DFT results

## WCl3Br in C2/m, I substituting for Cl (2-fold site), 2.78% I
CAM-B3LYP results
computed maximum bandgap in the neighbourhood of the Fermi energy: 3.890 eV
computed gap between the highest occupied and lowest unoccupied levels: 3.890 eV

## monoclinic Mg2Cd4S4TeSe in Cm
GGA-PBEsol results
orientationally averaged effective hole mass (harmonic average): 0.268 mₑ
enthalpy of mixing ΔH_mix from the P3m1 end members MgCd2S2Te and MgCd2S2Se: 1.766 meV per atom

## CaFeO2Cl in C2/m, (100) surface, 18.7 Å film
HSE results
remark: not the ground state; doubtful: it includes the strain energy of another functional's geometry
surface energy σ: 0.81 J m⁻²

## rhombohedral Na2MnTeO6 in R3, N(O) (3-fold site), 1/24 substitution
GGA-PBEsol results
energy of substitution: 3.99 eV

## Hf3Nb3SnSi in R-3
MACE-MPA-0 (machine-learned potential) results
isotropic shear modulus μ (Hill approximation): 68.09 GPa
VRH Young's modulus: 175.0 GPa
c11: 218.0 GPa
c12: 83.60 GPa
c13: 99.31 GPa
c33: 222.9 GPa

## Zn2SnSiP4 in I-4
MN15 results
computed maximum bandgap in the neighbourhood of the Fermi energy: 3.308 eV
computed gap between the highest occupied and lowest unoccupied levels: 3.308 eV

## monoclinic ordered Mg0.2Zn0.8Se0.2S0.8 in Cm
GGA-PBEsol results
a: 6.692 Å
unit-cell parameter b: 3.869 Å
lattice parameter c: 15.97 Å
density: 3.999 g/cm³
mean nearest-neighbor separation: 2.341 Å
average nearest-neighbor distance around S (CN = 4): 2.359 Å

## rhombohedral GaS in R-3m, Mo(S), 1/14 substitution
rMS-RPBEl results
remark: doubtful: it includes the strain energy of another functional's geometry
energy of substitution: 5.61 eV

## rhombohedral NaAgF6 in R-3, neutral V(Na), periodic cell with 32 atoms
HSE results
computed maximum bandgap in the neighbourhood of the Fermi energy: 2.834 eV
computed gap between the highest occupied and lowest unoccupied levels: 0.000 eV
cell spin magnetic moment: 1 μ_B
maximum local spin moment: 0.131 μ_B

## orthorhombic Ag3PSe4 in Pmn21, vanadium dopant on an Ag site (site 1 of 2), 16.7% V doping
HSE results
computed maximum bandgap in the neighbourhood of the Fermi energy: 0.598 eV
computed gap between the highest occupied and lowest unoccupied levels: 0.598 eV

## orthorhombic Cs2Sb(100) slab in Pnma, 16.0 Å thick
r2SCAN+D3(BJ)-ATM results
E_vac − E_CBM: 1.07 eV

## CdI2-type HfSe2, atomically thin sheet, 2 monolayers
PBE0@PBE results
VBM depth below vacuum: 6.36 eV